DFT results

Calculations on a dilute S dopant in α-WC with r2SCAN yield a heat of solution of sulfur on the carbon sublattice of 0.28 eV, a solution energy of S on the C site at saturation of 1.64 eV and a volume change per S atom substituting for C of 7.4 Å³.
Calculations on a dilute S dopant in monoclinic Ti2NbC2 (C2/c) with r2SCAN yield a heat of solution of sulfur on the carbon sublattice of -1.71 eV, a solution energy of S on the C site at saturation of 1.57 eV and a volume change per S atom substituting for C of 8.6 Å³.
Calculations on a dilute S dopant in monoclinic Nb10C7 (C2/m) with r2SCAN yield a heat of solution of sulfur on the carbon sublattice of -0.42 eV, a solution energy of S on the C site at saturation of 1.65 eV and a volume change per S atom substituting for C of 7.8 Å³.
Calculations on a dilute S dopant in orthorhombic Ti3MoC3 (Cmcm) with r2SCAN yield a heat of solution of sulfur on the carbon sublattice of -0.79 eV, a solution energy of S on the C site at saturation of 1.93 eV and a volume change per S atom substituting for C of 10.3 Å³.
Calculations on a dilute S dopant in trigonal HfAl4C4 (P-3m1) with r2SCAN yield a heat of solution of sulfur on the carbon sublattice of -1.74 eV, a solution energy of S on the C site at saturation of 0.36 eV and a volume change per S atom substituting for C of 11.1 Å³.